Simulation summary

amorphous In2O3, O atom (bonded to 4 In; 2.94 Å from the defect) at interstitial H (charge +1; as a hydroxyl; nearest metals In at 2.5 Å, In at 2.6 Å, In at 2.6 Å, In at 3.0 Å and In at 3.4 Å) by LAK on r2SCAN geometries (remark: such values missed their lab check; a learned potential made the glass) -> C_Q(¹⁷O) -1.87 MHz